Calculated properties

At the r²SCAN+rVV10 level, a full inhibitor layer of 1-hexene (bound by BuCHCH2 + H* → C6H13*) on amorphous SiO2 with 4.1 OH per nm² (1.45 nm² cell, 3.4 molecules per nm²) (remark: one patch of a glass that a learned potential made; the slab has a lower form; this layer may not form) shows a slab HOMO energy vs. vacuum of -6.47 eV and a conduction band minimum of the slab relative to vacuum of -0.82 eV.
At the r²SCAN+rVV10 level, the etch step F2(g) → F (on a further H) + F (on the site's own Si), with the surface's Si-Si (the named bond) and Si-H parted, which frees HF (the first reaction of F2 near the Si-Si back bond of (*Si)(*SiH)2SiF) on H-terminated Si(110) (one H per surface Si atom) (1.25 nm² cell) (remark: its k-points omit Γ, so the gap may be too wide) shows a HOMO level of the slab before the etch step (E_vac = 0) of -5.45 eV and a position of the slab's lowest empty level prior to reaction, with the vacuum level set to zero of -3.37 eV.